Compound & System & Theory & Remark & ΔE$_{seg}$, most stable site, referenced to the like site in bulk NiSi (negative for binding) [eV] \\
\hline
interstitial N at the (101) twin boundary in MnP-type NiSi & 0.99 solute atoms per nm² & RPBE & not checked against measurements; a lower structure may exist & -1.07 \\